Computed values

At the r2SCAN level, a (0 1 1)-oriented surface of ZrNF (zirconium nitride fluoride) (No. 14) (F termination above ZrN2) shows a surface energy γ of 1.25 J/m2.